Calculated properties

Q: What does PBE0-D3(BJ)//ωB97X-D3(BJ) give for the gas-phase dissociative electron attachment e⁻ + Pt(CO)2(SMe2) → Pt(CO)2⁻ + Me2S (remark: not checked against measurements)?
A: The thermodynamic threshold energy at 0 K is -0.22 eV.

Q: What does DFT (PBEsol) give for the CsCl-type RuAl(110) / CsCl-type IrAl(110) junction (bottom-to-top order, ≤0.2% strain, close-packed directions aligned) (remark: the same calculation in r2SCAN missed its lab check; an idealized interface)?
A: The work of adhesion per unit area for IrAl atop RuAl is 5.04 J m-2.

Q: What does DFT (r2SCAN) give for silicon substituting for lanthanum next to the oxygen self-interstitial in hexagonal lanthanum oxide (energetically preferred configuration in each charge state) (remark: the pair may not be bound; not checked against measurements)?
A: The (2+/1+) thermodynamic transition level above the valence band edge is 0.42 eV, the pressure coefficient of the (+2/+1) transition level relative to the valence band maximum is 16 meV/GPa and the d(E<sub>C</sub> − E<sub>T</sub>)/dp, +2/+1 level is -14 meV/GPa.

Q: What does transition-state theory on rev-vdW-DF2//r2SCAN+rVV10 give for the reaction [C2H3O2]* + RuCpEt(CO)2 → [C2H3O2]Ru(C5H5)Et(CO)* + CO (RuCpEt(CO)2 = dicarbonyl(cyclopentadienyl)(ethyl)ruthenium) at a full inhibitor layer of acetic acid (bound by AcOH + NH2* → C2H3O2* + NH3; 4.3 per nm²) on amorphous Si3N4 with 4.3 NH2 and 4.3 NH per nm² (1.16 nm² cell, gas at 10 Pa) (remark: not checked against measurements; from a constrained structure, not a true saddle; its edge-sharing tetrahedra may be unusually reactive; one patch of a glass that a learned potential made; the separated products may be too high; the slab has a lower form; with estimated vibrations)?
A: The log10 of net reaction events per site per second at 150 °C, disregarding competing reactions is -22.0, the log10 of net reaction events per site per second at 250 °C, disregarding competing reactions is -18.5 and the log10 of net reaction events per site per second at 350 °C, disregarding competing reactions is -16.1.